Simulation summary

formula; space group; method; result
AgBiNpS4; Imma; r2SCAN+rVV10; "Ag–S nearest-neighbor distance 2.57 Å; Np–S nearest-neighbor distance 2.67 Å; Bi–S nearest-neighbor distance 2.81 Å"
Fe1 Ir1 Rh1 Ta1; I-4m2, no. 119; r2SCAN meta-GGA; "Fe–Rh nearest-neighbor distance 2.70 Å; Ta–Ir nearest-neighbor distance 2.70 Å; Ta–Rh nearest-neighbor distance 2.70 Å"